Relaxed structures from a DFT study of the Si adatom on Si-terminated MnP-type PdSi(001)

They can include metastable forms and reference structures, such as a clean host or a free molecule. Learned potentials proposed many of the starting structures, and made any amorphous part.

A slab (Pd72Si85), relaxed in r2SCAN with the first 72 atoms held:
157
Lattice="10.3501 -11.1664 0 10.3501 11.1664 0 0 0 24" pbc="T T F"
Si 7.763 -6.566 6.5
Si 11.213 -6.566 6.5
Si 4.313 -0.982 6.5
Si 7.763 -0.982 6.5
Si 11.213 -0.982 6.5
Si 14.663 -0.982 6.5
Si 18.113 -0.982 6.5
Si 4.313 4.601 6.5
Si 7.763 4.601 6.5
Si 11.213 4.601 6.5
Si 14.663 4.601 6.5
Si 11.213 10.184 6.5
Pd 9.488 -8.358 7.228
Pd 12.938 -8.358 7.228
Pd 2.587 -2.775 7.228
Pd 6.038 -2.775 7.228
Pd 9.488 -2.775 7.228
Pd 12.938 -2.775 7.228
Pd 16.388 -2.775 7.228
Pd 6.038 2.808 7.228
Pd 9.488 2.808 7.228
Pd 12.938 2.808 7.228
Pd 16.388 2.808 7.228
Pd 9.488 8.391 7.228
Pd 6.038 -5.567 7.951
Pd 9.488 -5.567 7.951
Pd 12.938 -5.567 7.951
Pd 2.587 0.016 7.951
Pd 6.038 0.016 7.951
Pd 9.488 0.016 7.951
Pd 12.938 0.017 7.951
Pd 16.388 0.017 7.951
Pd 19.838 0.017 7.951
Pd 6.038 5.6 7.951
Pd 9.488 5.6 7.951
Pd 12.938 5.6 7.951
Si 11.213 -9.357 8.679
Si 4.313 -3.774 8.679
Si 7.763 -3.774 8.679
Si 11.213 -3.774 8.679
Si 14.663 -3.774 8.679
Si 4.313 1.809 8.679
Si 7.763 1.809 8.679
Si 11.213 1.809 8.679
Si 14.663 1.809 8.679
Si 18.113 1.809 8.679
Si 7.763 7.393 8.679
Si 11.213 7.393 8.679
Si 9.488 -7.393 9.565
Si 12.938 -7.393 9.565
Si 2.587 -1.809 9.565
Si 6.038 -1.809 9.565
Si 9.488 -1.809 9.565
Si 12.938 -1.809 9.565
Si 16.388 -1.809 9.565
Si 6.038 3.774 9.565
Si 9.488 3.774 9.565
Si 12.938 3.774 9.565
Si 16.388 3.774 9.565
Si 9.488 9.357 9.565
Pd 7.763 -5.6 10.294
Pd 11.213 -5.6 10.294
Pd 14.663 -5.6 10.294
Pd 0.863 -0.016 10.294
Pd 4.313 -0.017 10.294
Pd 7.763 -0.016 10.294
Pd 11.213 -0.017 10.294
Pd 14.663 -0.017 10.294
Pd 18.113 -0.017 10.294
Pd 7.763 5.567 10.294
Pd 11.213 5.567 10.294
Pd 14.663 5.567 10.294
Pd 4.338 -2.849 10.934
Pd 14.679 -2.809 10.911
Pd 14.672 2.76 10.95
Pd 11.2 8.362 10.943
Pd 7.778 -8.385 11.039
Pd 11.223 -8.385 10.959
Pd 7.76 -2.801 10.967
Pd 11.195 -2.82 10.971
Pd 4.322 2.766 11.041
Pd 7.714 2.795 10.988
Pd 11.211 2.774 11.003
Pd 7.776 8.331 10.973
Si 12.936 -4.584 11.728
Si 12.919 6.506 11.729
Si 9.503 -10.169 11.768
Si 6.053 -4.648 11.78
Si 9.473 -4.646 11.797
Si 16.397 -4.632 11.775
Si 2.577 0.907 11.833
Si 12.933 0.933 11.778
Si 6.059 1.002 11.796
Si 9.474 0.972 11.76
Si 16.385 0.971 11.781
Si 9.492 6.531 11.813
Si 4.349 -1.085 12.537
Si 11.206 -1.064 12.632
Si 18.061 -1.094 12.602
Si 14.615 4.611 12.593
Si 11.229 -6.454 12.686
Si 7.747 -0.934 12.736
Si 14.67 -0.931 12.706
Si 4.289 4.519 12.694
Si 11.177 4.528 12.717
Si 7.754 -6.718 12.833
Si 0.908 -0.97 12.76
Si 7.719 4.697 12.787
Pd 2.597 -2.792 13.146
Pd 6.06 -2.761 13.241
Pd 13.039 -2.669 13.154
Pd 16.3 -2.707 13.188
Pd 9.35 2.878 13.205
Pd 12.782 -8.35 13.295
Pd 9.766 -8.331 13.337
Pd 9.411 -2.737 13.258
Pd 13.033 2.766 13.282
Pd 16.26 2.8 13.33
Pd 9.586 8.44 13.279
Pd 6.149 2.828 13.445
Pd 13.046 -5.477 14.05
Pd 19.58 0.025 14.026
Pd 12.87 5.573 14.028
Pd 5.891 -5.563 14.148
Pd 5.854 -0.031 14.098
Pd 9.629 0.052 14.147
Pd 5.802 5.671 14.137
Pd 9.417 -5.526 14.227
Pd 2.871 -0.238 14.21
Pd 12.749 0.001 14.195
Pd 16.524 -0.005 14.187
Pd 9.598 5.723 14.233
Si 4.178 1.787 14.647
Si 18.125 1.923 14.648
Si 11.225 1.91 14.72
Si 7.686 -3.901 14.765
Si 14.649 1.49 14.906
Si 11.451 7.446 14.932
Si 14.592 -3.647 14.975
Si 14.557 3.885 15.085
Si 8.151 7.646 15.211
Si 8.458 1.863 15.278
Si 10.585 -3.587 15.356
Si 0.88 0.11 15.448
Si 3.116 -2.489 15.485
Si 12.628 -2.288 15.475
Si 16.501 -2.23 15.538
Si 11.144 -8.697 15.599
Si 13.153 -7.37 15.607
Si 5.255 -3.643 15.55
Si 9.016 -1.826 15.608
Si 9.92 3.664 15.639
Si 9.1 -7.53 15.661
Si 6.643 -1.782 15.656
Si 9.951 9.192 15.667
Si 5.249 3.835 15.769
Si 6.237 1.705 15.927

A slab (Pd72Si85), relaxed in r2SCAN with the first 72 atoms held:
157
Lattice="10.3501 -11.1664 0 10.3501 11.1664 0 0 0 24" pbc="T T F"
Si 7.763 -6.566 6.5
Si 11.213 -6.566 6.5
Si 4.313 -0.982 6.5
Si 7.763 -0.982 6.5
Si 11.213 -0.982 6.5
Si 14.663 -0.982 6.5
Si 18.113 -0.982 6.5
Si 4.313 4.601 6.5
Si 7.763 4.601 6.5
Si 11.213 4.601 6.5
Si 14.663 4.601 6.5
Si 11.213 10.184 6.5
Pd 9.488 -8.358 7.228
Pd 12.938 -8.358 7.228
Pd 2.587 -2.775 7.228
Pd 6.038 -2.775 7.228
Pd 9.488 -2.775 7.228
Pd 12.938 -2.775 7.228
Pd 16.388 -2.775 7.228
Pd 6.038 2.808 7.228
Pd 9.488 2.808 7.228
Pd 12.938 2.808 7.228
Pd 16.388 2.808 7.228
Pd 9.488 8.391 7.228
Pd 6.038 -5.567 7.951
Pd 9.488 -5.567 7.951
Pd 12.938 -5.567 7.951
Pd 2.587 0.016 7.951
Pd 6.038 0.016 7.951
Pd 9.488 0.016 7.951
Pd 12.938 0.017 7.951
Pd 16.388 0.017 7.951
Pd 19.838 0.017 7.951
Pd 6.038 5.6 7.951
Pd 9.488 5.6 7.951
Pd 12.938 5.6 7.951
Si 11.213 -9.357 8.679
Si 4.313 -3.774 8.679
Si 7.763 -3.774 8.679
Si 11.213 -3.774 8.679
Si 14.663 -3.774 8.679
Si 4.313 1.809 8.679
Si 7.763 1.809 8.679
Si 11.213 1.809 8.679
Si 14.663 1.809 8.679
Si 18.113 1.809 8.679
Si 7.763 7.393 8.679
Si 11.213 7.393 8.679
Si 9.488 -7.393 9.565
Si 12.938 -7.393 9.565
Si 2.587 -1.809 9.565
Si 6.038 -1.809 9.565
Si 9.488 -1.809 9.565
Si 12.938 -1.809 9.565
Si 16.388 -1.809 9.565
Si 6.038 3.774 9.565
Si 9.488 3.774 9.565
Si 12.938 3.774 9.565
Si 16.388 3.774 9.565
Si 9.488 9.357 9.565
Pd 7.763 -5.6 10.294
Pd 11.213 -5.6 10.294
Pd 14.663 -5.6 10.294
Pd 0.863 -0.016 10.294
Pd 4.313 -0.017 10.294
Pd 7.763 -0.016 10.294
Pd 11.213 -0.017 10.294
Pd 14.663 -0.017 10.294
Pd 18.113 -0.017 10.294
Pd 7.763 5.567 10.294
Pd 11.213 5.567 10.294
Pd 14.663 5.567 10.294
Pd 4.336 -2.837 10.941
Pd 14.681 -2.808 10.919
Pd 11.207 8.366 10.939
Pd 11.232 -8.381 10.96
Pd 7.752 -2.799 10.959
Pd 11.206 -2.836 10.964
Pd 4.303 2.777 11.02
Pd 7.756 2.753 10.992
Pd 11.218 2.774 11.038
Pd 14.639 2.772 10.982
Pd 18.115 2.78 11.024
Pd 7.775 8.334 10.967
Si 9.503 -10.16 11.747
Si 16.368 -4.607 11.748
Si 12.925 6.544 11.722
Si 6.045 -4.669 11.803
Si 9.48 -4.664 11.786
Si 12.951 -4.643 11.779
Si 2.587 0.909 11.846
Si 12.928 0.931 11.819
Si 6.045 1.001 11.778
Si 9.49 1.005 11.779
Si 16.377 0.967 11.781
Si 9.501 6.563 11.779
Si 11.205 -1.102 12.619
Si 18.072 -1.09 12.576
Si 4.368 -1.05 12.566
Si 7.702 4.615 12.591
Si 11.272 -6.481 12.727
Si 7.74 -0.932 12.715
Si 14.644 -0.931 12.728
Si 11.021 4.588 12.695
Si 14.546 4.64 12.651
Si 7.723 -6.711 12.806
Si 0.945 -0.935 12.77
Si 4.355 4.506 12.754
Pd 9.402 -2.772 13.231
Pd 2.608 -2.745 13.155
Pd 6.064 -2.747 13.22
Pd 13.033 -2.714 13.157
Pd 16.303 -2.694 13.2
Pd 12.801 -8.369 13.295
Pd 9.719 -8.325 13.301
Pd 13.041 2.797 13.341
Pd 16.249 2.787 13.341
Pd 9.639 8.459 13.272
Pd 6.076 2.828 13.367
Pd 9.445 2.849 13.361
Pd 19.585 0.017 13.998
Pd 5.915 0.036 14.111
Pd 9.598 -0.029 14.072
Pd 6.059 5.721 14.064
Pd 12.634 5.657 14.055
Pd 5.862 -5.597 14.196
Pd 9.403 -5.549 14.207
Pd 13.152 -5.541 14.151
Pd 12.692 -0.048 14.216
Pd 16.559 -0.016 14.172
Pd 9.178 5.764 14.163
Pd 2.934 -0.16 14.26
Si 18.128 1.893 14.637
Si 7.672 -3.896 14.747
Si 4.225 1.867 14.877
Si 14.573 -3.664 14.999
Si 14.637 1.252 14.95
Si 11.261 1.834 14.955
Si 11.497 7.582 14.999
Si 7.956 7.809 14.96
Si 7.747 3.942 15.075
Si 14.782 3.644 15.239
Si 10.569 -3.626 15.325
Si 0.868 0.121 15.426
Si 11.101 -8.691 15.533
Si 5.178 -3.624 15.478
Si 3.137 -2.357 15.499
Si 12.601 -2.32 15.478
Si 13.153 -7.511 15.65
Si 16.368 -2.159 15.596
Si 9.007 -1.872 15.613
Si 6.61 -1.784 15.627
Si 8.958 1.809 15.633
Si 9.059 -7.545 15.652
Si 6.519 1.955 15.747
Si 12.46 3.856 15.653
Si 9.868 9.209 15.693

A slab (Pd72Si85), relaxed in r2SCAN with the first 72 atoms held:
157
Lattice="10.3501 -11.1664 0 10.3501 11.1664 0 0 0 24" pbc="T T F"
Si 7.763 -6.566 6.5
Si 11.213 -6.566 6.5
Si 4.313 -0.982 6.5
Si 7.763 -0.982 6.5
Si 11.213 -0.982 6.5
Si 14.663 -0.982 6.5
Si 18.113 -0.982 6.5
Si 4.313 4.601 6.5
Si 7.763 4.601 6.5
Si 11.213 4.601 6.5
Si 14.663 4.601 6.5
Si 11.213 10.184 6.5
Pd 9.488 -8.358 7.228
Pd 12.938 -8.358 7.228
Pd 2.587 -2.775 7.228
Pd 6.038 -2.775 7.228
Pd 9.488 -2.775 7.228
Pd 12.938 -2.775 7.228
Pd 16.388 -2.775 7.228
Pd 6.038 2.808 7.228
Pd 9.488 2.808 7.228
Pd 12.938 2.808 7.228
Pd 16.388 2.808 7.228
Pd 9.488 8.391 7.228
Pd 6.038 -5.567 7.951
Pd 9.488 -5.567 7.951
Pd 12.938 -5.567 7.951
Pd 2.587 0.016 7.951
Pd 6.038 0.016 7.951
Pd 9.488 0.016 7.951
Pd 12.938 0.017 7.951
Pd 16.388 0.017 7.951
Pd 19.838 0.017 7.951
Pd 6.038 5.6 7.951
Pd 9.488 5.6 7.951
Pd 12.938 5.6 7.951
Si 11.213 -9.357 8.679
Si 4.313 -3.774 8.679
Si 7.763 -3.774 8.679
Si 11.213 -3.774 8.679
Si 14.663 -3.774 8.679
Si 4.313 1.809 8.679
Si 7.763 1.809 8.679
Si 11.213 1.809 8.679
Si 14.663 1.809 8.679
Si 18.113 1.809 8.679
Si 7.763 7.393 8.679
Si 11.213 7.393 8.679
Si 9.488 -7.393 9.565
Si 12.938 -7.393 9.565
Si 2.587 -1.809 9.565
Si 6.038 -1.809 9.565
Si 9.488 -1.809 9.565
Si 12.938 -1.809 9.565
Si 16.388 -1.809 9.565
Si 6.038 3.774 9.565
Si 9.488 3.774 9.565
Si 12.938 3.774 9.565
Si 16.388 3.774 9.565
Si 9.488 9.357 9.565
Pd 7.763 -5.6 10.294
Pd 11.213 -5.6 10.294
Pd 14.663 -5.6 10.294
Pd 0.863 -0.016 10.294
Pd 4.313 -0.017 10.294
Pd 7.763 -0.016 10.294
Pd 11.213 -0.017 10.294
Pd 14.663 -0.017 10.294
Pd 18.113 -0.017 10.294
Pd 7.763 5.567 10.294
Pd 11.213 5.567 10.294
Pd 14.663 5.567 10.294
Pd 4.332 -2.836 10.94
Pd 7.784 -2.8 10.931
Pd 14.655 -2.8 10.934
Pd 7.732 8.323 10.937
Pd 11.219 8.361 10.949
Pd 11.212 -8.392 10.962
Pd 11.2 -2.836 10.985
Pd 14.649 2.742 11.007
Pd 4.298 2.785 11.04
Pd 7.764 2.77 10.973
Pd 11.226 2.798 11.073
Pd 18.107 2.787 11.069
Si 9.513 6.56 11.725
Si 12.921 6.561 11.724
Si 9.497 -10.205 11.799
Si 16.358 -4.662 11.795
Si 6.079 -4.645 11.761
Si 9.439 -4.628 11.785
Si 12.978 -4.63 11.764
Si 2.579 0.949 11.812
Si 6.041 0.964 11.796
Si 9.483 0.985 11.776
Si 12.927 1.012 11.769
Si 16.396 0.97 11.804
Si 4.393 -1.077 12.562
Si 11.184 -1.061 12.578
Si 18.041 -1.081 12.553
Si 7.873 4.639 12.613
Si 14.605 4.605 12.568
Si 11.207 -6.499 12.67
Si 7.804 -0.885 12.736
Si 14.638 -0.913 12.738
Si 11.216 10.153 12.742
Si 7.69 -6.667 12.84
Si 4.4 4.515 12.805
Si 11.296 4.594 12.767
Pd 2.6 -2.729 13.196
Pd 6.17 -2.709 13.164
Pd 13.028 -2.748 13.231
Pd 16.271 -2.728 13.189
Pd 9.453 8.448 13.17
Pd 9.736 -8.368 13.343
Pd 12.717 -8.351 13.319
Pd 9.381 -2.724 13.268
Pd 9.323 2.848 13.328
Pd 6.138 2.783 13.355
Pd 13.021 2.844 13.454
Pd 16.225 2.752 13.464
Pd 5.794 -5.531 14.077
Pd 19.589 -0.104 14.139
Pd 12.69 0.06 14.073
Pd 6.332 5.568 14.132
Pd 9.688 5.805 14.115
Pd 13.097 5.773 14.081
Pd 9.362 -5.47 14.183
Pd 13.072 -5.482 14.164
Pd 2.855 -0.13 14.156
Pd 16.597 -0.056 14.206
Pd 5.894 -0.021 14.177
Pd 9.755 0.107 14.173
Si 11.223 -3.824 14.597
Si 4.238 1.84 14.676
Si 18.206 1.861 14.695
Si 14.728 1.176 14.839
Si 4.523 -3.557 14.859
Si 7.579 7.531 14.923
Si 11.193 7.584 14.935
Si 7.771 1.241 14.991
Si 11.114 2.015 14.957
Si 0.876 0.708 15.11
Si 14.667 3.971 15.138
Si 7.55 3.603 15.308
Si 14.079 -3.52 15.392
Si 8.395 -3.517 15.474
Si 6.379 -2.166 15.532
Si 11.213 -8.228 15.601
Si 13.43 -7.426 15.626
Si 2.697 -2.253 15.624
Si 16.103 -2.19 15.559
Si 9.84 3.949 15.629
Si 9.37 8.97 15.57
Si 9.002 -7.411 15.659
Si 12.427 -1.864 15.652
Si 10.036 -1.846 15.666
Si 13.216 2.343 16.134

A slab (Pd72Si85), relaxed in r2SCAN with the first 72 atoms held:
157
Lattice="10.3501 -11.1664 0 10.3501 11.1664 0 0 0 24" pbc="T T F"
Si 7.763 -6.566 6.5
Si 11.213 -6.566 6.5
Si 4.313 -0.982 6.5
Si 7.763 -0.982 6.5
Si 11.213 -0.982 6.5
Si 14.663 -0.982 6.5
Si 18.113 -0.982 6.5
Si 4.313 4.601 6.5
Si 7.763 4.601 6.5
Si 11.213 4.601 6.5
Si 14.663 4.601 6.5
Si 11.213 10.184 6.5
Pd 9.488 -8.358 7.228
Pd 12.938 -8.358 7.228
Pd 2.587 -2.775 7.228
Pd 6.038 -2.775 7.228
Pd 9.488 -2.775 7.228
Pd 12.938 -2.775 7.228
Pd 16.388 -2.775 7.228
Pd 6.038 2.808 7.228
Pd 9.488 2.808 7.228
Pd 12.938 2.808 7.228
Pd 16.388 2.808 7.228
Pd 9.488 8.391 7.228
Pd 6.038 -5.567 7.951
Pd 9.488 -5.567 7.951
Pd 12.938 -5.567 7.951
Pd 2.587 0.016 7.951
Pd 6.038 0.016 7.951
Pd 9.488 0.016 7.951
Pd 12.938 0.017 7.951
Pd 16.388 0.017 7.951
Pd 19.838 0.017 7.951
Pd 6.038 5.6 7.951
Pd 9.488 5.6 7.951
Pd 12.938 5.6 7.951
Si 11.213 -9.357 8.679
Si 4.313 -3.774 8.679
Si 7.763 -3.774 8.679
Si 11.213 -3.774 8.679
Si 14.663 -3.774 8.679
Si 4.313 1.809 8.679
Si 7.763 1.809 8.679
Si 11.213 1.809 8.679
Si 14.663 1.809 8.679
Si 18.113 1.809 8.679
Si 7.763 7.393 8.679
Si 11.213 7.393 8.679
Si 9.488 -7.393 9.565
Si 12.938 -7.393 9.565
Si 2.587 -1.809 9.565
Si 6.038 -1.809 9.565
Si 9.488 -1.809 9.565
Si 12.938 -1.809 9.565
Si 16.388 -1.809 9.565
Si 6.038 3.774 9.565
Si 9.488 3.774 9.565
Si 12.938 3.774 9.565
Si 16.388 3.774 9.565
Si 9.488 9.357 9.565
Pd 7.763 -5.6 10.294
Pd 11.213 -5.6 10.294
Pd 14.663 -5.6 10.294
Pd 0.863 -0.016 10.294
Pd 4.313 -0.017 10.294
Pd 7.763 -0.016 10.294
Pd 11.213 -0.017 10.294
Pd 14.663 -0.017 10.294
Pd 18.113 -0.017 10.294
Pd 7.763 5.567 10.294
Pd 11.213 5.567 10.294
Pd 14.663 5.567 10.294
Pd 7.775 -8.386 10.953
Pd 11.233 -8.397 11.003
Pd 4.335 -2.801 10.96
Pd 7.754 -2.831 10.96
Pd 11.257 -2.792 10.966
Pd 14.705 -2.816 11.027
Pd 4.283 2.756 10.951
Pd 7.763 2.777 11.021
Pd 11.228 2.758 10.997
Pd 14.606 2.774 10.983
Pd 7.745 8.346 10.967
Pd 11.144 8.346 10.996
Si 9.495 -4.634 11.744
Si 16.393 1.051 11.677
Si 12.948 6.581 11.704
Si 9.47 -10.214 11.799
Si 6.033 -4.633 11.78
Si 12.948 -4.571 11.763
Si 6.026 0.944 11.776
Si 12.939 0.944 11.831
Si 2.576 0.951 11.767
Si 9.504 0.966 11.8
Si 6.067 6.474 11.81
Si 9.456 6.511 11.819
Si 7.776 -6.541 12.644
Si 7.789 -1.075 12.58
Si 14.727 -1.054 12.647
Si 18.012 -0.936 12.643
Si 4.267 4.601 12.612
Si 11.298 4.599 12.605
Si 11.207 -6.61 12.691
Si 4.327 -0.944 12.72
Si 14.695 4.606 12.68
Si 10.976 10.089 12.67
Si 11.293 -0.915 12.797
Si 7.794 4.48 12.827
Pd 2.636 -2.729 13.181
Pd 9.565 -2.73 13.157
Pd 16.394 2.951 13.17
Pd 9.44 -8.31 13.258
Pd 5.997 -2.779 13.29
Pd 2.697 2.782 13.331
Pd 5.81 2.784 13.271
Pd 12.886 2.864 13.344
Pd 16.582 -2.868 13.386
Pd 12.909 -2.747 13.373
Pd 9.556 2.789 13.375
Pd 9.287 8.376 13.365
Pd 2.315 -0.068 14.016
Pd 16.24 0.239 13.995
Pd 12.932 -5.563 14.078
Pd 6.159 -5.535 14.145
Pd 9.465 -5.498 14.119
Pd 6.254 -0.081 14.093
Pd 13.038 5.744 14.085
Pd 9.334 -0.02 14.172
Pd 19.612 0.007 14.234
Pd 13.257 0.092 14.195
Pd 5.977 5.503 14.188
Pd 9.776 5.627 14.184
Si 11.13 -9.443 14.65
Si 7.669 1.854 14.688
Si 11.216 7.568 14.704
Si 14.68 -3.906 14.808
Si 11.181 -3.802 14.856
Si 7.835 -3.646 14.877
Si 4.245 -3.696 14.958
Si 11.241 1.25 14.966
Si 14.774 2.048 14.955
Si 7.808 6.924 15.008
Si 11.023 3.636 15.271
Si 18.218 -1.854 15.393
Si 8.516 -9.161 15.483
Si 15.837 -1.589 15.458
Si 16.796 3.279 15.516
Si 12.509 -7.471 15.626
Si 2.562 -2.105 15.637
Si 9.587 -2.113 15.56
Si 4.24 -0.102 15.564
Si 4.106 2.264 15.57
Si 6.18 3.479 15.64
Si 10.057 -7.383 15.666
Si 5.927 -2.092 15.726
Si 13.323 3.92 15.654
Si 13.579 -2.122 15.908

A slab (Pd72Si85), relaxed in r2SCAN with the first 72 atoms held:
157
Lattice="10.3501 -11.1664 0 10.3501 11.1664 0 0 0 24" pbc="T T F"
Si 7.763 -6.566 6.5
Si 11.213 -6.566 6.5
Si 4.313 -0.982 6.5
Si 7.763 -0.982 6.5
Si 11.213 -0.982 6.5
Si 14.663 -0.982 6.5
Si 18.113 -0.982 6.5
Si 4.313 4.601 6.5
Si 7.763 4.601 6.5
Si 11.213 4.601 6.5
Si 14.663 4.601 6.5
Si 11.213 10.184 6.5
Pd 9.488 -8.358 7.228
Pd 12.938 -8.358 7.228
Pd 2.587 -2.775 7.228
Pd 6.038 -2.775 7.228
Pd 9.488 -2.775 7.228
Pd 12.938 -2.775 7.228
Pd 16.388 -2.775 7.228
Pd 6.038 2.808 7.228
Pd 9.488 2.808 7.228
Pd 12.938 2.808 7.228
Pd 16.388 2.808 7.228
Pd 9.488 8.391 7.228
Pd 6.038 -5.567 7.951
Pd 9.488 -5.567 7.951
Pd 12.938 -5.567 7.951
Pd 2.587 0.016 7.951
Pd 6.038 0.016 7.951
Pd 9.488 0.016 7.951
Pd 12.938 0.017 7.951
Pd 16.388 0.017 7.951
Pd 19.838 0.017 7.951
Pd 6.038 5.6 7.951
Pd 9.488 5.6 7.951
Pd 12.938 5.6 7.951
Si 11.213 -9.357 8.679
Si 4.313 -3.774 8.679
Si 7.763 -3.774 8.679
Si 11.213 -3.774 8.679
Si 14.663 -3.774 8.679
Si 4.313 1.809 8.679
Si 7.763 1.809 8.679
Si 11.213 1.809 8.679
Si 14.663 1.809 8.679
Si 18.113 1.809 8.679
Si 7.763 7.393 8.679
Si 11.213 7.393 8.679
Si 9.488 -7.393 9.565
Si 12.938 -7.393 9.565
Si 2.587 -1.809 9.565
Si 6.038 -1.809 9.565
Si 9.488 -1.809 9.565
Si 12.938 -1.809 9.565
Si 16.388 -1.809 9.565
Si 6.038 3.774 9.565
Si 9.488 3.774 9.565
Si 12.938 3.774 9.565
Si 16.388 3.774 9.565
Si 9.488 9.357 9.565
Pd 7.763 -5.6 10.294
Pd 11.213 -5.6 10.294
Pd 14.663 -5.6 10.294
Pd 0.863 -0.016 10.294
Pd 4.313 -0.017 10.294
Pd 7.763 -0.016 10.294
Pd 11.213 -0.017 10.294
Pd 14.663 -0.017 10.294
Pd 18.113 -0.017 10.294
Pd 7.763 5.567 10.294
Pd 11.213 5.567 10.294
Pd 14.663 5.567 10.294
Pd 11.213 -8.371 10.948
Pd 7.77 -2.808 10.936
Pd 14.664 -2.812 10.933
Pd 7.773 -8.373 11.024
Pd 4.289 -2.84 10.976
Pd 11.213 -2.842 10.956
Pd 4.318 2.785 11.031
Pd 7.79 2.76 10.993
Pd 14.641 2.751 10.982
Pd 7.775 8.343 10.96
Pd 11.221 8.375 10.959
Pd 11.187 2.772 11.074
Si 9.493 -10.15 11.745
Si 9.506 6.614 11.705
Si 6.057 -4.654 11.763
Si 9.455 -4.658 11.778
Si 12.972 -4.668 11.772
Si 16.368 -4.667 11.77
Si 2.588 0.996 11.752
Si 6.055 0.978 11.803
Si 9.488 0.954 11.83
Si 12.924 0.96 11.803
Si 16.376 0.978 11.782
Si 12.906 6.553 11.78
Si 4.341 -1.102 12.583
Si 11.229 -1.121 12.608
Si 18.058 -1.057 12.578
Si 7.819 4.622 12.638
Si 14.623 4.604 12.585
Si 11.222 -6.439 12.723
Si 14.698 -0.957 12.688
Si 7.762 -0.937 12.723
Si 0.857 -0.85 12.723
Si 11.234 4.599 12.708
Si 7.709 -6.684 12.84
Si 4.372 4.451 12.837
Pd 9.416 -2.752 13.201
Pd 13.025 -2.776 13.197
Pd 6.132 -2.743 13.185
Pd 16.325 -2.736 13.17
Pd 9.714 -8.306 13.295
Pd 12.725 -8.321 13.285
Pd 12.773 8.412 13.339
Pd 9.581 8.505 13.263
Pd 6.228 2.786 13.408
Pd 13.015 2.815 13.372
Pd 16.247 2.796 13.352
Pd 9.339 2.794 13.453
Pd 2.842 0.002 14.026
Pd 19.564 0.059 14.029
Pd 5.815 -5.537 14.11
Pd 12.846 -0.13 14.142
Pd 6.191 5.625 14.104
Pd 13.055 5.642 14.142
Pd 9.507 5.843 14.056
Pd 9.354 -5.462 14.192
Pd 13.092 -5.475 14.191
Pd 9.671 -0.102 14.2
Pd 5.814 0.001 14.186
Pd 16.597 0.049 14.194
Si 4.263 -3.621 14.672
Si 4.275 1.941 14.652
Si 18.147 1.993 14.657
Si 7.796 7.483 14.718
Si 11.282 1.616 14.844
Si 11.228 -3.744 14.877
Si 14.649 1.356 14.896
Si 14.846 -3.691 15.041
Si 7.773 1.166 15.015
Si 11.12 7.512 15.022
Si 7.644 -3.676 15.067
Si 14.656 3.75 15.293
Si 0.867 0.223 15.413
Si 11.216 -8.599 15.523
Si 7.594 3.479 15.503
Si 9.925 4.08 15.547
Si 9.143 -7.466 15.64
Si 13.302 -7.492 15.631
Si 9.479 -2.224 15.578
Si 13.004 -2.246 15.572
Si 5.826 -2.125 15.602
Si 16.644 -2.087 15.575
Si 9.755 9.436 15.748
Si 2.218 -1.798 15.818
Si 12.223 3.484 15.861
